Simulation summary

formula & space group & case & method & remark & formation enthalpy [eV] \\
\hline
Ba4Ag2Ga & R-3m, No. 166 & neutral Va(Ga), 28-atom simulation cell, with respect to the elemental phases & OFR2 & doubtful: it includes the strain energy of another functional's geometry & 0.83 \\
La2Pt4GeSi3 & P-4m2, No. 115 & neutral Va(Pt) (site 2 of 3), 30-atom simulation cell, with respect to the elemental phases & r2SCAN+SOC & doubtful: it includes the strain energy of another functional's geometry & 1.82 \\
Mg4Ag3Sn & R-3m, No. 166 & neutral Ag(Mg) (next to 7 Ag, 6 Mg and 1 Sn), 32-atom simulation cell, with respect to the elemental phases & PBEsol & - & 0.36 \\
GaF3 & Cmcm & neutral F vacancy (site 4 of 4), 24-atom cell, Ga-rich & LDA & doubtful: it includes the strain energy of another functional's geometry & 1.99 \\
Sc2TeSe & P-6m2, No. 187 & neutral Va(Sc), 36-atom simulation cell, with respect to the elemental phases & PBEsol & - & 1.03 \\
La2CoZnBi & P4/mmm, No. 123 & neutral Zn(Bi), 30-atom simulation cell, with respect to the elemental phases & PBEsol & - & 2.06 \\
CsMg2Cd2As3 & Pmmm, No. 47 & neutral As(i), 32-atom simulation cell, with respect to the elemental phases & r2SCAN+rVV10 & doubtful: it includes the strain energy of another functional's geometry & 1.97 \\
Sc3Cu4Si4 & C2/m, No. 12 & neutral Va(Si) (3-fold site), 33-atom simulation cell, with respect to the elemental phases & r2SCAN+rVV10 & - & 3.09 \\